Formula	Space group	Case	Functional	Remark	Result
amorphous InGaZnO4	-	O atom (bonded to 1 In and 2 Ga; 2.73 Å from the defect) at an O vacancy holding one H (charge -1; as H on metal; the missing O was bonded to 1 In, 2 Ga and 1 Zn; nearest metals Zn at 1.8 Å, Ga at 2.2 Å, Ga at 2.4 Å, In at 2.5 Å and Ga at 2.9 Å)	LAK on r²SCAN geometries	such values missed their lab check; a learned potential made the glass; it may ionize in a larger cell; metals trap two of the electrons, and in HSE06 such forms are almost never as stable as charge +1; includes a lasting rearrangement of the glass	quadrupole coupling C_Q of ¹⁷O 4.59 MHz
amorphous SiO2 with 4.1 OH per nm²	-	N atom (in C11H24HfN3; bonded to 2 C and Hf; one of 2 alike) of reacted HfCp(NMe2)3 (turned into C11H24HfN3 (with H from the slab, on O)), coverage 0.69 per nm²	r²SCAN ΔSCF on r²SCAN+rVV10 geometries	its lab check passed, but had no case like this; one small patch, and a learned potential made the glass; the surface is metastable, as it has a lower form; other products may be lower	core-level N 1s binding energy (from the vacuum level of the adsorbate-free surface, calibrated to one measured line) 402.80 eV
monoclinic HfO2	P21/c	N on O's site, on the O site with 3 Hf neighbours at a mean 2.08 Å, net spin 1 μB at charge +2 and 0 μB at charge +1, in a metastable form at charge +1	HISS	it has rearranged away from the named sites; one charge is never the lowest (negative U); the host also self-traps holes; such values missed their lab check	emission width at 0 K (hole capture at charge +1) 0.59 eV